| Crystal | Symmetry | Theory | Result |
|---|---|---|---|
| trigonal Au2Al3 | P-3m1 | PET-MAD-S 1.6 (machine-learned potential) | modulus of rigidity (Hill average) 29.12 GPa; E_Hill 79.37 GPa; c11 167.8 GPa; c12 82.76 GPa; c13 62.65 GPa; c33 129.9 GPa |
| orthorhombic Al4NPAs2 | Amm2 | PBEsol | modulus of rigidity (Hill average) 41.60 GPa; E_Hill 107.8 GPa; νH 0.296; HV (empirical estimate) 6.281 GPa; polycrystalline longitudinal elastic wave velocity vl 6.500 km s⁻¹; vt (polycrystal) 3.500 km s⁻¹ |
| Na2InAsIBr5 | P1 | PET-MAD-S 1.6 (machine-learned potential) | modulus of rigidity (Hill average) 6.46 GPa; E_Hill 17.14 GPa; νH 0.328; polycrystalline longitudinal elastic wave velocity vl 2.553 km s⁻¹; vt (polycrystal) 1.293 km s⁻¹; Debye temperature from elastic wave velocities 134.8 K |
| orthorhombic Ga5NP3As | Imm2 | GFN1-xTB (tight binding) | modulus of rigidity (Hill average) 36.63 GPa; E_Hill 93.38 GPa; νH 0.275; HV (empirical estimate) 5.531 GPa; polycrystalline longitudinal elastic wave velocity vl 5.263 km s⁻¹; vt (polycrystal) 2.933 km s⁻¹ |
| tetragonal Hf3ZrCN3 | P4/mmm | MACE-MPA-0 (machine-learned potential) | modulus of rigidity (Hill average) 155.2 GPa; E_Hill 391.6 GPa; c11 474.2 GPa; c12 183.1 GPa; c13 154.5 GPa; c33 528.2 GPa |
| cubic HfRhCuAl | F-43m | MACE-MPA-0 (machine-learned potential) | modulus of rigidity (Hill average) 32.58 GPa; E_Hill 91.29 GPa; c11 169.4 GPa; c12 145.8 GPa; c44 62.41 GPa; νH 0.401 |
| tetragonal In4PAsN2 | P-42m | r2SCAN | modulus of rigidity (Hill average) 36.05 GPa; E_Hill 95.37 GPa; c11 126.4 GPa; c12 73.47 GPa; c13 73.42 GPa; c33 115.0 GPa |
| orthorhombic Ti3NbC3N | Amm2 | SevenNet-l3i5 (machine-learned potential) | modulus of rigidity (Hill average) 167.0 GPa; E_Hill 413.4 GPa; νH 0.238; polycrystalline longitudinal elastic wave velocity vl 9.222 km s⁻¹; vt (polycrystal) 5.407 km s⁻¹; Debye temperature from elastic wave velocities 817.2 K |
| RuAs4 | P-1 | SevenNet-l3i5 (machine-learned potential) | modulus of rigidity (Hill average) 32.64 GPa; E_Hill 88.91 GPa; highest Gamma-point phonon wavenumber of the calculated cell 261.9 cm^-1; νH 0.362; polycrystalline longitudinal elastic wave velocity vl 4.707 km s⁻¹; vt (polycrystal) 2.191 km s⁻¹ |
| monoclinic BaAgBiTe3 | P21/m | PET-MAD-S 1.6 (machine-learned potential) | modulus of rigidity (Hill average) 16.58 GPa; E_Hill 42.29 GPa; νH 0.276; polycrystalline longitudinal elastic wave velocity vl 2.840 km s⁻¹; vt (polycrystal) 1.581 km s⁻¹; Debye temperature from elastic wave velocities 160.3 K |
| orthorhombic YCoSn2 | Cmcm | MACE-MPA-0 (machine-learned potential) | modulus of rigidity (Hill average) 40.07 GPa; E_Hill 104.7 GPa; νH 0.307; polycrystalline longitudinal elastic wave velocity vl 4.325 km s⁻¹; vt (polycrystal) 2.284 km s⁻¹; Debye temperature from elastic wave velocities 276.3 K |
| orthorhombic MoTi3Si4 | Pmm2 | PET-OMat-S (machine-learned potential) | modulus of rigidity (Hill average) 62.76 GPa; E_Hill 165.2 GPa; νH 0.317; polycrystalline longitudinal elastic wave velocity vl 6.899 km s⁻¹; vt (polycrystal) 3.575 km s⁻¹; Debye temperature from elastic wave velocities 484.4 K |